Simulation summary

Within one-shot HSE06 on r2SCAN+rVV10 orbitals and geometries, a free-standing Hf0.5Zr0.5O2 slab (parent phase: monoclinic P21/c, orientation: (010), cation layers: 6) (Hf/Zr alternating plane by plane, εxx = εyy = +3%, unpassivated) (remark: not checked against measurements; the k-mesh can miss a band edge) is found to have an E_vac − E_CBM(bulk) at the surface with the higher vacuum level of 3.40 eV and an electron affinity χ of the lower-E_vac face, referenced to the bulk conduction band minimum of 3.32 eV.